Computed values

Cs₅KZnSe₄ (space group Cc) by PET-OMat-S (machine-learned potential) => shear modulus (VRH average) 7.31 GPa, VRH Young's modulus 18.83 GPa, largest normal-mode wavenumber at the simulation cell's Brillouin-zone center 149.8 cm⁻¹, excess enthalpy over a mechanical mixture of P63mc K₆ZnSe₄ and P63mc Cs₆ZnSe₄ 9.912 meV atom⁻¹, isotropic Poisson ratio (VRH) 0.289, longitudinal wave speed cL in a polycrystal 2.483 km s⁻¹
zinc-blende gallium(III) nitride, point defect As_N, 1 out of 27 by PBE0@PBE => calculated width of the largest electronic gap close to EF 2.583 eV, calculated electronic gap between occupied and empty levels 2.583 eV [observed: undoped GaN (zincblende, F-43m): band gap = 3.27 eV (direct)]
(010)-oriented FeB-type titanium monosilicide surface, t_film = 7.2 Å by DFT-r2SCAN => electronic density of states near the Fermi level (within about 0.2 eV) 0.597 states/eV per atom
YScInGaN₄ (space group P2/m) by DFT (LDA) => K0 200 GPa